Computed values

compound; symmetry; case; theory; result
Na2NiSnO4; P2/m; spins 120° spiral; GGA-PBEsol; average nearest-neighbor distance ⟨dNN⟩ 2.155 angstrom
CaMgGe2P4; I-4; on the lattice of CaMgSi2P4; HSE; "average nearest-neighbor distance ⟨dNN⟩ 2.366 angstrom; ⟨d⟩ from the Ge site to its 4 NNs 2.277 angstrom"
Zr3S3Se2Te; No. 156; (0001) biaxial strain, ε∥ = +1.6%, ε⊥ = 0; r²SCAN+D3(BJ); "average nearest-neighbor distance ⟨dNN⟩ 2.654 angstrom; shortest center-to-vertex distance in the Se coordination polyhedron 2.666 angstrom; longest Se–neighbour distance in the first coordination sphere 2.713 angstrom"
HfZr4SiN2; No. 187; with the lattice vectors of Ti4HfSiN2; r²SCAN; "average nearest-neighbor distance ⟨dNN⟩ 2.315 angstrom; ⟨d⟩ from the Zr site to its 3 NNs 2.164 angstrom"
Tl4Fe5Mn; No. 123; with the lattice vectors of MnFe5Al4; GGA-PBEsol; "average nearest-neighbor distance ⟨dNN⟩ 2.419 angstrom; ⟨d⟩ from the Tl site to its 8 NNs 2.491 angstrom"
Mn2PbF6; No. 162; with the lattice vectors of PbCo2F6; r²SCAN; "average nearest-neighbor distance ⟨dNN⟩ 2.117 angstrom; ⟨d⟩ from the Mn site to its 6 NNs 2.078 angstrom"
B3N2As; No. 42; with the lattice vectors of B3N2P; r²SCAN+D3(BJ); "average nearest-neighbor distance ⟨dNN⟩ 1.494 angstrom; ⟨d⟩ from the As site to its 3 NNs 1.837 angstrom"
VReSe3Te; Pm; -3% biaxial strain in the (001) plane, other dimensions held; r²SCAN+D3(BJ); "average nearest-neighbor distance ⟨dNN⟩ 2.491 angstrom; shortest center-to-vertex distance in the Se coordination polyhedron 2.417 angstrom; longest Se–neighbour distance in the first coordination sphere 2.577 angstrom"